Simulation summary

- anatase phase of TiO$_2$, (100)-oriented film under -0.5% biaxial strain, space group Imma: r²SCAN+rVV10 (remark: not checked against measurements) ⟨Ti–X⟩ bond length 1.942 Å, length of the shortest bond to any titanium atom 1.920 Å, effective co-ordination number of titanium 6, maximum Ti displacement from the ideal position 0.01 Å, maximum O displacement from the ideal position 0.01 Å
- superlattice of alternating rutile TiO$_2$ and SiO$_2$ layers in the (001) orientation, 1 and 3 cation planes in turn, stress-free, space group Cmmm: r²SCAN+rVV10 (remark: not checked against measurements) ⟨Ti–X⟩ bond length 1.916 Å, length of the shortest bond to any titanium atom 1.904 Å, effective co-ordination number of titanium 6, maximum Ti displacement from the ideal position 0.00 Å, ⟨Si–X⟩ bond length 1.790 Å, length of the shortest bond to any silicon atom 1.757 Å
- anatase TiO$_2$ co-doped with 1 Be substituting for Ti and 2 interstitial H per 16 formula units, lowest-energy configuration found, zero stress, space group P1: r²SCAN+rVV10 (remark: not checked against measurements) ⟨Ti–X⟩ bond length 1.944 Å, length of the shortest bond to any titanium atom 1.795 Å, effective co-ordination number of titanium 5.9, maximum Ti displacement from the ideal position 0.14 Å, ⟨Be–X⟩ bond length 1.545 Å, length of the shortest bond to any beryllium atom 1.515 Å
- α-PbO2-type TiO2 with 2 Y for Ti and 1 O vacancy in 12 formula units, lowest arrangement found, stress-free, space group P1: r²SCAN+rVV10 (remark: not checked against measurements; the α-PbO2-type cell is partly reconstructed; the α-PbO2-type cell's phonons weren't tested) ⟨Ti–X⟩ bond length 1.919 Å, effective co-ordination number of titanium 5.1, ⟨Y–X⟩ bond length 2.266 Å, effective co-ordination number of yttrium 6.3
- 8-formula-unit anatase TiO$_2$ supercell with 6 Ge substituted for Ti, single quasirandom supercell with C2/m symmetry at zero stress: r²SCAN+rVV10 (remark: not checked against measurements) ⟨Ti–X⟩ bond length 1.936 Å, effective co-ordination number of titanium 6, ⟨Ge–X⟩ bond length 1.890 Å, effective co-ordination number of germanium 6
- anatase TiO2 with 1 Ba for Ti and 2 F for O in 16 formula units, lowest arrangement found, stress-free, space group P-4m2: r²SCAN+rVV10 (remark: not checked against measurements) ⟨Ti–X⟩ bond length 1.937 Å, length of the shortest bond to any titanium atom 1.797 Å, effective co-ordination number of titanium 5.7, maximum Ti displacement from the ideal position 0.28 Å, ⟨Ba–X⟩ bond length 2.522 Å, length of the shortest bond to any barium atom 2.514 Å
- (Al, Ta) co-doped rutile TiO$_2$ with 1 Al and 1 Ta on Ti sites in 8 formula units, most stable configuration found, (101)-oriented film pseudomorphic on RuO$_2$, P1 symmetry: r²SCAN+rVV10 (remark: not checked against measurements; for one orientation of the dopants) ⟨Ti–X⟩ bond length 1.944 Å, length of the shortest bond to any titanium atom 1.846 Å, effective co-ordination number of titanium 5.9, maximum Ti displacement from the ideal position 0.15 Å, ⟨Al–X⟩ bond length 1.910 Å, length of the shortest bond to any aluminum atom 1.883 Å
- rutile TiO2 with 4 Ce for Ti in 8 formula units, one quasi-random cell, stress-free, space group P1: r²SCAN+rVV10 (remark: not checked against measurements; the rutile cell is partly reconstructed) ⟨Ti–X⟩ bond length 1.904 Å, length of the shortest bond to any titanium atom 1.735 Å, effective co-ordination number of titanium 4.8, maximum Ti displacement from the ideal position 0.50 Å, ⟨Ce–X⟩ bond length 2.273 Å, length of the shortest bond to any cerium atom 2.117 Å
- anatase TiO$_2$ supercell of 8 formula units with 2 Ti replaced by Zn and 2 O vacancies, lowest-energy configuration found, zero stress, space group P21: r²SCAN+rVV10 (remark: not checked against measurements; the anatase cell is probably only metastable; the anatase cell is partly reconstructed) ⟨Ti–X⟩ bond length 1.877 Å, length of the shortest bond to any titanium atom 1.783 Å, effective co-ordination number of titanium 4.6, maximum Ti displacement from the ideal position 0.93 Å, ⟨Zn–X⟩ bond length 2.005 Å, length of the shortest bond to any zinc atom 1.911 Å
- anatase TiO$_2$ supercell of 8 formula units with 4 Ti replaced by Al and 2 O vacancies, lowest-energy configuration found, zero stress, space group P1: r²SCAN+rVV10 (remark: not checked against measurements; the anatase cell is probably only metastable; the anatase cell is partly reconstructed) ⟨Ti–X⟩ bond length 1.885 Å, length of the shortest bond to any titanium atom 1.716 Å, effective co-ordination number of titanium 4.7, maximum Ti displacement from the ideal position 0.65 Å, ⟨Al–X⟩ bond length 1.831 Å, length of the shortest bond to any aluminum atom 1.763 Å
- rutile TiO2 with 2 Y for Ti and 1 O vacancy in 8 formula units, lowest arrangement found, (110) film clamped to the lattice of RuO2, space group Cm: r²SCAN+rVV10 (remark: not checked against measurements; the rutile cell is partly reconstructed; for one orientation of the dopants) ⟨Ti–X⟩ bond length 1.906 Å, length of the shortest bond to any titanium atom 1.769 Å, effective co-ordination number of titanium 5.1, maximum Ti displacement from the ideal position 0.62 Å, ⟨Y–X⟩ bond length 2.248 Å, length of the shortest bond to any yttrium atom 2.186 Å
- brookite TiO2 with 1 Al for Ti and 1 F for O in 16 formula units, lowest-energy configuration found, zero stress, space group P1: r²SCAN+rVV10 (remark: not checked against measurements; the brookite cell's phonons weren't tested) ⟨Ti–X⟩ bond length 1.939 Å, effective co-ordination number of titanium 5.7, ⟨Al–X⟩ bond length 1.893 Å, effective co-ordination number of aluminum 6
- anatase TiO2 with 1 Al for Ti and 1 Cl for O in 8 formula units, lowest arrangement found, stress-free, space group P1: r²SCAN+rVV10 (remark: not checked against measurements) ⟨Ti–X⟩ bond length 1.939 Å, effective co-ordination number of titanium 5.5, ⟨Al–X⟩ bond length 1.897 Å, effective co-ordination number of aluminum 5.2
- a (001) superlattice of rutile TiO2 and SnO2, 3 and 3 cation planes in turn, stress-free, space group Amm2: r²SCAN+rVV10 (remark: not checked against measurements) ⟨Ti–X⟩ bond length 1.960 Å, length of the shortest bond to any titanium atom 1.873 Å, effective co-ordination number of titanium 5.8, maximum Ti displacement from the ideal position 0.12 Å, ⟨Sn–X⟩ bond length 2.053 Å, length of the shortest bond to any tin atom 2.019 Å
- anatase TiO2 with 1 Mg for Ti and 1 O vacancy in 8 formula units, lowest arrangement found, stress-free, space group Cm: r²SCAN+rVV10 (remark: not checked against measurements; the anatase cell is probably only metastable) ⟨Ti–X⟩ bond length 1.916 Å, length of the shortest bond to any titanium atom 1.768 Å, effective co-ordination number of titanium 5.4, maximum Ti displacement from the ideal position 0.30 Å, ⟨Mg–X⟩ bond length 2.014 Å, length of the shortest bond to any magnesium atom 1.957 Å
- anatase TiO2 with 1 Zn for Ti and 2 interstitial H in 8 formula units, lowest arrangement found, stress-free, space group P1: r²SCAN+rVV10 (remark: not checked against measurements) ⟨Ti–X⟩ bond length 1.944 Å, effective co-ordination number of titanium 5.8, ⟨Zn–X⟩ bond length 2.060 Å, effective co-ordination number of zinc 6, ⟨H–X⟩ bond length 0.989 Å, effective co-ordination number of hydrogen 1